* ordered ZrAs$_{0.2}$P$_{0.8}$ (Immm, no. 71): DFT-r2SCAN formation enthalpy -1.46 eV atom⁻¹
* Ni4Sb (I4/m): DFT-r2SCAN formation enthalpy -0.05 eV atom⁻¹
* La(SeO$_3$)F (P2$_1$/m, no. 11): DFT-r2SCAN formation enthalpy -2.54 eV atom⁻¹
* C$_{10}$H$_{16}$O$_4$ (P2$_1$, no. 4): r2SCAN+rVV10 formation enthalpy -0.35 eV atom⁻¹
* RbGaAs$_2$O$_7$ (P$\bar{1}$, no. 2): DFT-r2SCAN formation enthalpy -1.68 eV atom⁻¹
* Cs$_3$In$_2$Cl$_7$ (I4/mmm, no. 139): r2SCAN+rVV10 formation enthalpy -1.84 eV atom⁻¹
* Tl$_3$Mn$_2$CrF$_9$ (C2/m, no. 12): r2SCAN+U formation enthalpy -2.52 eV atom⁻¹
* K$_2$BaCeF$_8$ (I$\bar{4}$m2, no. 119): DFT-r2SCAN formation enthalpy -3.78 eV atom⁻¹
* Au$_5$Sb (P4/mmm, no. 123): DFT-r2SCAN formation enthalpy 0.07 eV atom⁻¹
* Sc$_4$MgAgGa$_2$ (R$\bar{3}$m, no. 166): DFT-r2SCAN formation enthalpy -0.44 eV atom⁻¹
* RuRh$_5$Pt$_2$ (I4/mmm, no. 139): DFT-r2SCAN formation enthalpy -0.02 eV atom⁻¹
* CsRbNbI$_6$ (C2, no. 5): r2SCAN+rVV10 formation enthalpy -1.02 eV atom⁻¹
* C$_8$H$_{10}$O$_3$ (P$\bar{1}$, no. 2): r2SCAN+rVV10 formation enthalpy -0.35 eV atom⁻¹
* Li$_2$ScPuO$_6$ (R3, no. 146): DFT-r2SCAN formation enthalpy -2.71 eV atom⁻¹
* LaNiPt$_3$B (P6/mmm, no. 191): DFT-r2SCAN formation enthalpy -0.76 eV atom⁻¹
* Cr2FeGaN (P4/mmm): DFT-r2SCAN formation enthalpy -0.23 eV atom⁻¹